Computed values

Crystal	Symmetry	System	Method	Remark	Result
clean Cu(111) surface	-	reaction Mo(MeCp)(CO)2(NO) → O* + C8H7MoNO2* (Mo(MeCp)(CO)2(NO) = dicarbonyl(methylcyclopentadienyl)(nitrosyl)molybdenum), 0.88 nm² supercell	r2SCAN+rVV10	-	Bader net atomic charge of the reacting Cu at the saddle point 0.28 e; Bader net atomic charge of the reacting N at the saddle point -0.78 e; Bader net atomic charge of the reacting O at the saddle point -0.80 e
acac* + CH3OH* → Hacac* + CH3O* on Mo(321)	-	Hacac: acetylacetone (enol), acac: acetylacetonate	harmonic transition-state theory on r2SCAN+rVV10//rev-vdW-DF2	the same calculation in rev-vdW-DF2 missed its lab check on barriers	log10 of the forward rate constant in site⁻¹ s⁻¹ at 200 °C and unit coverages 8.3; log10 of the forward rate constant in site⁻¹ s⁻¹ at 300 °C and unit coverages 9.0; log10 of the forward rate constant in site⁻¹ s⁻¹ at 400 °C and unit coverages 9.5; log10 of the reverse rate constant in s⁻¹ at 300 °C, per site at unit coverages 4.6
bare RuAl(110) surface	-	surface Ru atom (bonded to 6 Al and 4 Ru, and to Cl of the adsorbate; 0.1 Å above the adsorbate-free surface's top heavy atom; one of 2 alike) beside reacted SiCl2 (split into ClSi (on Al and Ru) and Cl (on Al and Ru)), at a coverage of 1.00/nm²	PBEsol ΔSCF on r2SCAN+rVV10 geometries	its lab check passed, but had no case like this; other products may be lower	ΔEB(Ru 3d5/2) relative to the substrate line -0.01 eV
defect complex of an oxygen vacancy and an added hydrogen atom near the a-Al2O3/a-InGaZnO4 heterointerface	-	d_int = 1.5 Å (in a-InGaZnO4, from interface #1)	HSE06	one site in one model; the carrier is trapped on other atoms nearby; not checked against measurements	energy required to remove the H atom to a free neutral atom at fixed defect charge +1 3.05 eV
amorphous indium zinc oxide with an atomic In:Zn ratio of 1:3	-	O atom (bonded to 1 In and 3 Zn; 3.81 Å from the defect) at interstitial H (charge +1; as a hydroxyl; nearest metals Zn at 2.5 Å, Zn at 2.5 Å, Zn at 2.6 Å, Zn at 2.6 Å and Zn at 2.6 Å)	r2SCAN	not checked against measurements; a learned potential made the glass; includes a lasting rearrangement of the glass; without the cell's charged background, about 0.2 eV higher per unit of positive charge; with the core hole its sign may differ	initial-state O 1s core-level binding energy shift relative to the O average in the defect-free film 0.00 eV; O 1s binding energy shift in the initial-state approximation, relative to the same atom without the defect 0.04 eV
zinc-blende AlP	-	Si_{P} center, q = -1, no scattering by free electrons or holes	PBEsol (partly with r2SCAN force constants) + T-matrix and Boltzmann transport	the same calculation in r2SCAN missed its lab check on dopants that give free carriers; the defect's scattering is probably a little low; the change in the bonds probably reaches beyond the atoms calculated	defect concentration for a 10% reduction in lattice thermal conductivity at room temperature 7.4e+19 cm^-3
bixbyite In2O3	Ia-3	Na_{In} center, charge 0, on the In site with 6 O at 2.13 to 2.23 Å, atom: O with 1 O at 1.51 Å, 1 Na at 2.22 Å and 2 In at 2.29 to 2.32 Å, 2.2 Å from the defect	HSE06 ΔSCF on r2SCAN geometries	such values missed their lab check	O 1s BE shift vs. pristine crystal 1.95 eV
O vacancy capturing one H in amorphous Ga-Zn-O (Ga:Zn = 5:1)	-	-1 charge state, H–Ga bond length 1.54 Å, shortest H···O distance 2.61 Å	r2SCAN	a learned potential made the glass; this method's wavenumbers just missed their lab check	maximum harmonic vibrational wavenumber of H 2002 cm-1; Bader charge of H -0.38 e